Calculated properties

Calculations on AlH3I(ads) → AlH3(ads) + I(ads) on Al-terminated D023-ZrAl3(110) with RPBE//rev-vdW-DF2 (remark: this method puts whole depositions too far uphill) yield a reaction energy at infinite separation of the adsorbed species of -0.39 eV.